We ran rev-vdW-DF2//r2SCAN+rVV10 on the etch step *MoO2 + *F → MoO2F(g) (the Mo is an adatom, and takes F from the terrace) on Mo(110) with 0.9 F per nm² on its terrace (1.12 nm² cell) (remark: not checked against measurements; the open-shell product is less sure) and found that its energy of reaction with the products at infinite separation is 5.17 eV, its desorption energy of the gaseous reaction product is 4.82 eV and its desorption energy of the gas-phase product from its most stable adsorbed configuration found is 5.31 eV.
We ran rev-vdW-DF2//r2SCAN+rVV10 on the reaction 2 Sb (top layer) → Sb2(g) + a dimer vacancy (desorption of a group V dimer) at the two atoms of one dimer (bare Sb and bare Sb) on clean Si(001)-(2×1) under +3.0% biaxial strain (periodic surface cell, 2.51 nm²) (remark: not checked against measurements) and found that its E_rxn to fully separated products is 5.39 eV.
When the reaction Ru(tmm)(CO)3 → Ru(tmm)(CO)2* + CO* (Ru(tmm)(CO)3 = tricarbonyl(trimethylenemethane)ruthenium) on clean ruthenium (0001) surface (simulation cell cross-section 1.01 nm²) is calculated with RPBE//r2SCAN+rVV10 (remark: not checked against measurements), the reaction energy before product desorption, relative to the separated reactants, with the surface annealed is -1.41 eV.
We ran rev-vdW-DF2//r2SCAN+rVV10 on the reaction O-H* + hexyne → O-(hexyne·H)* (hexyne = 3-hexyne) on OH-terminated amorphous HfO2 (6.7 OH nm⁻²) (simulation cell cross-section 1.19 nm²) (remark: not checked against measurements; one patch of a glass that a learned potential made) and found that its reaction energy from the separated reactants to the adsorbed products is -1.78 eV.